Simulation summary

silver tantalum sulfide (AgTaS₃) (space group #63), (110) surface, 13.0 Å film by r2SCAN -> mean distance to the nearest neighbour 2.447 Å, distance between the film's outermost nuclei 12.77 Å, shortest distance between two atoms 2.287 Å
ordered PbS₀.₅Se₀.₅(100) slab (space group #59), 6.5 Å film by PBE -> mean distance to the nearest neighbour 2.916 Å, distance between the film's outermost nuclei 4.278 Å, shortest distance between two atoms 2.866 Å
MnAlGe, (001) film, about 12 Å thick, with In for the outermost Al by PBEsol -> mean distance to the nearest neighbour 2.559 Å, height between the outermost atoms 11.25 Å, distance from a replaced site to the nearest atom of the rest of the film 2.987 Å
TaAg₃ intermetallic (space group #221), (111) surface, 9.6 Å film by PBE -> mean distance to the nearest neighbour 2.767 Å, distance between the film's outermost nuclei 7.870 Å, shortest distance between two atoms 2.754 Å